diamond cubic Si, Cd_Si, charge -1, spin 1/2, about Cs symmetry, nucleus: Si with 3 Si at 2.32 to 2.35 Å and 1 Cd at 2.49 Å, 4.07 Å from the atom with the most spin, mean of 2 alike; HSE (remark: sensitive to the k-mesh); net spin on the atom (in its Voronoi cell): 0.043 electrons; net s spin on the atom (in its PAW sphere): 0.002 electrons; net p spin on the atom (in its PAW sphere): 0.016 electrons; net d spin on the atom (in its PAW sphere): 0.001 electrons